First-principles data

Crystal & Case & Method & Remark & ¹¹⁵In NQCC (C_Q) [MHz] \\
\hline
amorphous InGaZnO4 quenched at 270 K/ps & In atom (bonded to 5 O; 1.83 Å from the defect) at an O vacancy (charge +2; the missing O was bonded to 3 In and 1 Zn; nearest metals In at 1.8 Å, Zn at 2.2 Å, In at 2.4 Å, In at 2.6 Å and Zn at 3.3 Å) & LAK on r2SCAN geometries & such values missed their lab check, which had only other elements; a learned potential made the glass; includes a lasting rearrangement of the glass & 213 \\